[DFT-r2SCAN] TiVO4 (I41md): mean atomic volume = 10 Å3/atom
[DFT-PBEsol] Ta2Ru5As (Pbam): Debye temperature from elastic wave velocities = 429.6 K